formula & case & theory & remark & ΔM_spin of the FM slab upon adsorption [μB per molecule] \\
\hline
adsorbate-free Ni(111) surface & ordered monolayer of the phosphonic acid C8H19O3P (R-PO(OH)2 → RPO3* + H2, R = octyl), areal density 3.21 nm⁻², 1-molecule supercell & BEEF-vdW on rev-vdW-DF2 geometries & not checked against measurements; uncertain by about 0.2 μB & 0.5 \\
adsorbate-free Co(0001) surface & ordered monolayer of the alkyne C20H38 (R-C≡CH → RCC* + ½ H2, R = octadecyl), areal density 4.76 nm⁻², 1-molecule supercell & BEEF-vdW on rev-vdW-DF2 geometries & not checked against measurements; uncertain by about 0.2 μB & -1.2 \\